Computed values

Q: What does r2SCAN+rVV10 shifted to the HSE06 gap give for C12H22B12Cl12N4 (P-1)?
A: The long-wavelength refractive index is 1.73, the ε∞ is 2.98, the index of refraction at 589 nm is 1.75, the optical birefringence (λ → ∞) is 0.077, the birefringence value (Δn) at λ = 589 nm is 0.083 and the reciprocal dispersive power is 41.